Q: What does r²SCAN give for the (11-20) facet of RuPt (#166) (5.4 Å thick film)?
A: The work function is 4.98 eV.

Q: What does r2SCAN+D3(BJ) give for Cu8P (#139)?
A: The formation energy is -0.01 eV per atom.

Task: estimate the PBEsol result for Ba7CaPb16 (#6).
Answer: formation energy -0.47 eV per atom

Q: What does r²SCAN give for the Al_As[0] defect (site 4 of 4) in GaAl7As4Sb4 (#160) (48-atom cell, μ_i = μ_i(pure element)) (remark: doubtful: it includes the strain energy of another functional's geometry)?
A: The formation energy is 3.60 eV.

Q: What does r2SCAN+rVV10+SOC give for the (0001) facet of Ti6Bi2N (#164) (9.6 Å thick film)?
A: The surface energy is 1.74 J/m².

Task: estimate the PBEsol+DMFT result for SrCo2Zn3 (#191).
Answer: largest lasting moment of a d shell in the paramagnet 0.611 μB and largest instantaneous moment of a d shell 1.429 μB

Q: What does SOGGA give for the V_Sn[0] defect (next to 5 Ni and 1 Sn) in Ni7Sn8 (#10) (Ni-rich limit, 30-atom supercell) (remark: doubtful: it includes the strain energy of another functional's geometry)?
A: The formation energy is 1.90 eV.

Q: What does r²SCAN give for Cs2RbMnO4 (Imm2) (remark: doubtful)?
A: The mean electron effective mass is 5.29 electron masses.